Task: estimate the PET-OMat-S (machine-learned potential) result for TiSiC2 [R3m].
Answer: lowest optical phonon at the zone centre (negative if imaginary) 151.8 cm⁻¹